DFT results

| formula | space group | theory | result |
|---|---|---|---|
| La2LuAg | I4/mmm | HSE06 | computed band gap Eg 0.00 eV |
| Hg7Se5Te2 | R3m | r²SCAN | ΔHf -0.21 eV/atom |